Calculated properties

crystal, system, theory, remark, ¹⁷O quadrupolar coupling constant C_Q [MHz]
amorphous InGaZnO4 of low density (5.24 g/cm³), "O atom (bonded to 2 In and 1 Zn at 1.97 to 2.06 Å), defect-free, quenched sample 7", HSE06 on r²SCAN geometries, such values missed their lab check; a learned potential made the glass, 3.18